Simulation summary

crystal; symmetry; case; method; longest distance from C to its first shell of neighbours [Å]; change in volume [%]
C7H6Cl4N2O2; Cc, #9; external pressure of 8 GPa; HSE06+D3; 1.539; -23.98